InGa5P3As3 (Pm); GGA-PBEsol; unit cell dimension a: 6.884 Å; b-axis lattice constant: 3.975 Å; c: 9.738 Å; ρ_calc: 4.868 g/cm^3; mean nearest-neighbor separation: 2.391 Å; β (conventional cell): 90.06 deg
Y2Si2O7 (P21/m), Al substituting for Si (site 2 of 2), 1 in 8; GGA-PBEsol; unit cell dimension a: 5.055 Å; b-axis lattice constant: 8.003 Å; c: 7.371 Å; mean distance between the dopant and its 4 nearest neighbours: 1.752 Å; ΔV_atom/V_atom: 0.572 %
MgCd2Se3 (P3m1), chlorine-for-selenium substitution (ClSe) (site 2 of 6), 1 in 18; GGA-PBE; unit cell dimension a: 4.365 Å; c: 21.25 Å; mean distance between the dopant and its 4 nearest neighbours: 2.851 Å; ΔV_atom/V_atom: 1.291 %
Sn2GeGa5 (P3m1); GGA-PBEsol; unit cell dimension a: 4.114 Å; c: 13.08 Å
ScAl2N3 (P-3m1); GGA-PBE; unit cell dimension a: 3.508 Å; c: 12.67 Å
Si3Sn (P-4m2), under +1.6% of biaxial strain in the (001) plane; GGA-PBE; unit cell dimension a: 4.128 Å; c: 5.717 Å
C49 HfSi2 (Cmcm), Ge substituting for Si (next to 4 Hf and 4 Si), 12.5% Ge; GGA-PBEsol; unit cell dimension a: 3.675 Å; b-axis lattice constant: 14.44 Å; c: 3.657 Å; mean distance between the dopant and its 8 nearest neighbours: 2.696 Å; ΔV_atom/V_atom: 1.119 %
elemental manganese (P4_132); LDA; unit cell dimension a: 5.892 Å; ρ_calc: 8.921 g/cm^3; mean nearest-neighbor separation: 2.306 Å; minimum interatomic distance: 2.249 Å; vs measured: Mn (body-centred cubic): density = 7.43 g/cm³
TiNb2N3 (P2_1/m), bismuth-for-titanium substitution (BiTi), 1 in 4; r²SCAN; unit cell dimension a: 3.010 Å; b-axis lattice constant: 5.520 Å; c: 7.941 Å; mean distance between the dopant and its 6 nearest neighbours: 2.403 Å; ΔV_atom/V_atom: 4.981 %
B3PAs2 (Imm2), germanium-for-arsenic substitution (GeAs), 1 in 10; r²SCAN; unit cell dimension a: 3.319 Å; b-axis lattice constant: 9.961 Å; c: 4.709 Å; mean distance between the dopant and its 4 nearest neighbours: 2.075 Å; ΔV_atom/V_atom: -0.057 %
dipotassium hexafluorotitanate (P-3m1); GGA-PBEsol; unit cell dimension a: 5.710 Å; c: 4.641 Å; vs measured: a = 5.71, c = 4.65 Å (trigonal)
CdZnSSe (R3m), aluminum-for-zinc substitution (AlZn) (next to 4 S), 1 in 8; r²SCAN; unit cell dimension a: 4.073 Å; c: 40.60 Å; mean distance between the dopant and its 4 nearest neighbours: 2.342 Å; ΔV_atom/V_atom: 1.496 %
C15 CaIr2; GGA-PBEsol; unit cell dimension a: 7.485 Å; vs measured: a = 7.545 Å (C15)
Sc2Ge2Te5 (P-3m1); r2SCAN+rVV10; unit cell dimension a: 4.169 Å; c: 17.09 Å
AlGaP2 (Pmmn); GGA-PBEsol; unit cell dimension a: 3.585 Å; b-axis lattice constant: 5.038 Å; c: 7.215 Å; ρ_calc: 4.044 g/cm^3; mean nearest-neighbor separation: 2.516 Å; minimum interatomic distance: 2.512 Å
silicon(IV) oxide (Ima2); GGA-PBEsol; unit cell dimension a: 9.827 Å; b-axis lattice constant: 8.641 Å; c: 5.147 Å
Ga2Al2P3As (Cm), Ge substituting for As, 1 in 4; GGA-PBE; unit cell dimension a: 13.12 Å; b-axis lattice constant: 3.905 Å; c: 6.835 Å; mean distance between the dopant and its 4 nearest neighbours: 2.453 Å; ΔV_atom/V_atom: 0.226 %
gallium(III) antimonide, (110)-oriented slab, about 9 Å thick; GGA-PBE; unit cell dimension a: 4.392 Å; b-axis lattice constant: 6.211 Å; mean nearest-neighbor separation: 2.680 Å; separation of the outermost nuclei along the surface normal: 7.193 Å
Sr2ZrSnO6 (P4/mmm); GGA-PBEsol; unit cell dimension a: 4.107 Å; c: 8.145 Å; ρ_calc: 5.817 g/cm^3; mean nearest-neighbor separation: 2.204 Å; average distance from Sr to its 12 nearest neighbors: 2.896 Å
Al2PAs (R3m), Ge substituting for As, under +1.2% of biaxial strain in the (0001) plane ({111} on the underlying cubic axes), 1 in 7; GGA-PBEsol; unit cell dimension a: 3.989 Å; c: 19.34 Å; mean distance between the dopant and its 4 nearest neighbours: 2.456 Å; ΔV_atom/V_atom: 0.637 %
HfPtSi2 (Pmn2_1); GGA-PBEsol; unit cell dimension a: 4.073 Å; b-axis lattice constant: 5.697 Å; c: 5.245 Å
Si5C (I-4m2), cobalt-for-silicon substitution (CoSi) (site 2 of 3), 1 in 45; GGA-PBEsol; unit cell dimension a: 3.490 Å; c: 15.71 Å; mean distance between the dopant and its 4 nearest neighbours: 2.146 Å; ΔV_atom/V_atom: -2.390 %
MgZn2Te3 (Cm); r²SCAN; unit cell dimension a: 16.36 Å; b-axis lattice constant: 4.393 Å; c: 10.52 Å
Zn₆S₅Se (P3m1, no. 156), substitutional B impurity at the Zn site (site 2 of 6), 1 in every 18 substituted; GGA-PBE; unit cell dimension a: 3.868 Å; c: 18.78 Å; mean distance between the dopant and its 4 nearest neighbours: 1.984 Å; ΔV_atom/V_atom: -1.767 %